Compound  Space group  System  Method  Result
B1 BaTe  -  -  rSCAN  calculated band-gap energy 1.80 eV
Cs2SeBr6  Fm-3m  +1.2% [111] uniaxial strain  DFT (PBEsol)  softest optical mode frequency at q = 0 (negative if unstable) 36.31 cm^-1; average high-frequency dielectric constant 4.459; directionally averaged long-wavelength refractive index 2.112; signed birefringence (nε − nω) -0.023
In3Ag5Cu2  Pm  -1.5% equibiaxial strain in (001)  MACE-MPA-0 (machine-learned potential)  cell volume per atom 19.1 Å^3/atom
ordered Mg0.2Zn0.8O  Imm2  +2.4% [010] uniaxial strain  DFT (PBEsol)  effective mass of electrons 0.18 m₀